{"compound": "TiAgGa2", "space_group": "P-6m2", "method": "DFT-PBEsol", "enthalpy of formation [eV per atom]": -0.24}
{"compound": "C15 Laves phase BaRh₂", "method": "DFT-PBEsol", "average nearest-neighbour interatomic distance [Å]": 2.902, "length of lattice vector a [Å]": 7.761, "average distance from the Ba site to its 16 nearest neighbors [Å]": 3.253, "lab value": "a = 7.852 Å (C15)"}